- CuIn₂AsTe₂ [No. 119], temperature: 300: Boltzmann equation in the hybrid HSE06 mean lattice thermal conductivity at 300 K by the Boltzmann equation in HSE06 8.07 W/(m K), lattice thermal conductivity in its worst direction at 300 K by the Boltzmann equation in HSE06 5.91 W/(m K), ratio of the best direction's lattice thermal conductivity to the worst's at 300 K by the Boltzmann equation in HSE06 1.55, mean width of the phonons, as a share of their frequency, at 300 K by the Boltzmann equation in HSE06 1.35 %, share of the lattice thermal conductivity that is tunnelling between modes at 300 K by the Boltzmann equation in HSE06 0.82 %
- B1 CdS: HSE06+D3 net magnetic moment 0.00 μB/atom
- TbHBr₂ [No. 194]: HSE06 (remark: 4f levels left out) theoretical band gap 4.72 eV
- ScB4 [P4/mbm]: r2SCAN volume 9.4 Å³/atom
- Ba₆Bi₃O [No. 36]: PBEsol net magnetic moment 0.00 μB/atom
- Cu₆MoO₈ [No. 200]: r2SCAN formation energy -0.93 eV/atom
- CuHg₂InS₄ [No. 121]: r2SCAN shear modulus 20 GPa, Young's modulus 53 GPa
- Cd(OH)Cl [No. 164]: DD-r2SCANH with spin-orbit coupling excess of the least direct gap over the band gap by DD-r2SCANH 0.00 eV
- Gd₃As₂Te [No. 164]: r2SCAN (remark: the magnetic order is undecided) largest atomic moment 7.06 μB, magnetisation 0.00 T, size of the spin polarisation at Fermi level 0.00 %, lead of parallel spins over the best other order -12 meV per magnetic atom
- HfMoN₂ [No. 62]: r2SCAN shear modulus 174 GPa, Young's modulus 439 GPa
- SrNiGe₂(1 1 1) surface [No. 63], spin polarisation off: r2SCAN surface energy 0.91 J/m2
- monoclinic MnSb₂S₄: HSE06 theoretical least direct gap 2.07 eV, theoretical band gap with spin-orbit coupling 1.77 eV; vs expt.: MnSb2S4 (phase not stated): band gap 1.0 eV (600 to 750 K, thermal gap, electrical conductivity)